Simulation summary

crystal, case, functional, remark, result
carbon-depositing step CNH* → NH* + C* on the (111) face of rhodium, -, RPBE//rev-vdW-DF2, not checked against measurements, Δ_rE for separately adsorbed species -0.06 eV
the reaction CH3C(O)O* → CH2C(O)O* + H* on Mo(110), -, RPBE//rev-vdW-DF2, not checked against measurements, Δ_rE for separately adsorbed species -0.08 eV
the reaction Ir(Me-amd)(CO)2* + H* → Ir(CO)2* + HMe-amd* on Si-terminated IrSi(011) (axes b < a < c), "HMe-amd: N,N'-dimethylacetamidine, Me-amd: N,N'-dimethylacetamidinate", r2SCAN+rVV10//rev-vdW-DF2, this method puts whole depositions too far uphill, Δ_rE for separately adsorbed species -0.57 eV
surface step MoF5* + SiH3* → MoF4* + SiH3F* on the silicon-terminated (110) face of Mo3Si, -, optB88-vdW//rev-vdW-DF2, this method puts whole depositions too far uphill; a bond is so stretched that an adsorbate may be little more than its pieces, Δ_rE for separately adsorbed species -1.05 eV
reaction step from CoCl2* and Si(CH3)3* to CoCl* and SiCl(CH3)3* on the Co(0001) facet, -, rev-vdW-DF2, this method puts whole depositions too far uphill, Δ_rE for separately adsorbed species 0.84 eV
Cl-covered Si(001)-2×1, "reaction SiH2(g) + Cl* → SiH2Cl* (insertion in a surface bond) at a surface Si atom, 2.36 nm² cell", ωB97M-V//r2SCAN+rVV10, not checked against measurements; a structure isn't fully relaxed, ΔE_rxn from the separated reactants to the product -2.62 eV
"H-terminated Si(001)-(2×1) apart from the reaction site, with one subsurface As atom directly below the reaction site", "reaction Cl* + H* → HCl(g) (recombinative desorption) at the two atoms of one dimer (Si-Cl and Si-H), 2.36 nm² surface cell", rev-vdW-DF2//r2SCAN+rVV10, not checked against measurements, "ΔE_r to the adsorbed product state, prior to desorption 1.85 eV"
amorphous SiO2 surface with an OH density of 4.1 nm⁻², "reaction O-H* + Ta(NMe2)5 → O-Ta(NMe2)4* + HNMe2 (Ta(NMe2)5 = pentakis(dimethylamido)tantalum) at a full inhibitor layer of bis(dimethylamino)dimethylsilane (bound by SiMe2(NMe2)2 + H* → SiC4H12N* + C2H7N; 2.1 per nm²), 1.45 nm² supercell", rev-vdW-DF2//r2SCAN+rVV10, not checked against measurements; one patch of a glass that a learned potential made; the slab has a lower form, "final-state energy with products adsorbed, relative to reactants at infinite separation 0.52 eV; overall reaction energy, separated reactants to separated products 0.99 eV"
reaction PF2(a) → PF(a) + F(a) on RhSi(011) in the MnP structure with Si termination (axes b < a < c), -, r2SCAN+rVV10//rev-vdW-DF2, not checked against measurements, Δ_rE for separately adsorbed species -1.06 eV
TiN(111):NH (one NH in each N site of the next layer to grow), "reaction N-H* + Hf(NMe2)4 → N-Hf(NMe2)3* + HNMe2 (Hf(NMe2)4 = tetrakis(dimethylamido)hafnium), 0.93 nm² supercell", rev-vdW-DF2//r2SCAN+rVV10, not checked against measurements; includes a surface proton's move; the gaseous product is hardly bound there, "final-state energy with products adsorbed, relative to reactants at infinite separation -0.02 eV"
"(001)-(2×1) surface of Si, clean away from the reaction site", "reaction Cl* + H* → HCl(g) (recombinative desorption) at neighbouring atoms of two dimers in one row (Si-Cl and Sn-H), 2.36 nm² surface cell", rev-vdW-DF2//r2SCAN+rVV10, "not checked against measurements; a state with two lone dangling bonds may have a lower, spin-polarized form", "energy change of reaction, final state = separated products 1.44 eV; ΔE_r to the adsorbed product state, prior to desorption 1.39 eV; desorption energy E_des (gaseous product) 0.05 eV"
reaction RuCp2* + H* → Ru(Cp)* + CpH* on Ru(10-15), -, RPBE//rev-vdW-DF2, this method puts whole depositions too far uphill, Δ_rE for separately adsorbed species -1.86 eV
clean Si(001)-(2×1) surface, "reaction 2 Bi (top layer) → Bi2(g) + a dimer vacancy (desorption of a group V dimer) at the two atoms of one dimer (bare Bi and bare Bi), 2.36 nm² surface cell", r2SCAN+rVV10, not checked against measurements; its electronic state is in doubt, "energy change of reaction, final state = separated products 5.56 eV"
SiH2N(C(CH3)(NCH(CH3)2))(CH(CH3)2)* → iPr-amd* + SiH2* on the Co/Si-terminated CoSi2(110) surface, "iPr-amd: N,N'-diisopropylacetamidinate", optB88-vdW//rev-vdW-DF2, not checked against measurements, Δ_rE for separately adsorbed species -0.12 eV
the reaction C2H5* → CH3* + CH2* on Si-terminated C54-TiSi2(111), -, r2SCAN+rVV10//rev-vdW-DF2, not checked against measurements, Δ_rE for separately adsorbed species 0.28 eV
SiClOC(CH3)(CHC(CH3)(O))* → acac* + SiCl* on Co/Si-terminated CoSi(100), acac: acetylacetonate, rev-vdW-DF2, not checked against measurements, Δ_rE for separately adsorbed species 0.35 eV